DFT results

The band of the Si-O stretch of OH bonded to In and Si (one mode per cell) at the reacting site after the step In-O-H* + HfCl4 → In-O-HfCl3* + HCl (earlier: InMe3 binds at O-H and loses Me as CH4, then H2O replaces the grafted group's Me with OH, releasing CH4 (twice)) on α-cristobalite SiO2(101) surface with 4.9 single silanol groups per nm² (cell area 1.6 nm²) was studied in PBEsol (remark: such values missed their lab check in r2SCAN+rVV10; another conformer than in r2SCAN+rVV10; the product may have lower forms), where its harm. freq. equals 834 cm-1.